Simulation summary

With PBEsol on r2SCAN+rVV10 geometries, we obtain for a free-standing (112) film of 6 cation layers cut from anatase (I41/amd) TiO2 (with 1 NH3 taken up on each face per 29 Å² cell) (remark: not checked against measurements; these methods wrongly put other TiO2 phases below rutile) an energy relative to the bulk rutile (P42/mnm) phase and free NH3 at 0 K of -7.0 meV per cation and an energy of the crystal that it was cut from relative to the bulk rutile (P42/mnm) phase of -63.4 meV per cation.